formula	system	functional	remark	quadrupole coupling C_Q of ⁷¹Ga [MHz]
amorphous InGaZnO4 (cooled at 270 K/ps)	Ga atom (bonded to 5 O at 1.83 to 2.05 Å), defect-free, quenched sample 8	r2SCAN with semicore states	such values missed their lab check; a learned potential made the glass	-18.5